compound, space group, system, theory, result
tetragonal Co3RhMn4, No. 139, "(100) surface, 4.0 Å film", r2SCAN meta-GGA, surface formation energy 2.1 J/m^2
SrCuO2, Cmcm, "La substituting for Sr, 1 in 8", r2SCAN meta-GGA, density of states N(E) averaged over approximately EF ± 0.4 eV 0.220 states/eV per atom
monoclinic BiSc4As2, No. 11, "Pb_{Bi}, 1 in 4", HSE06 hybrid DFT, density of states N(E) averaged over approximately EF ± 0.4 eV 0.431 states/eV per atom
monoclinic La2O3, No. 12, "N_{O} (6-fold site), under -1% of biaxial strain in the (11-20) plane, 1 in 18", DFT (PBEsol), lattice constant a 6.695 angstrom; b-axis length 3.965 angstrom; c 5.976 angstrom; average nearest-neighbor distance at the 6-coordinate dopant site 2.719 angstrom; relative variation of the volume per atom 0.511 %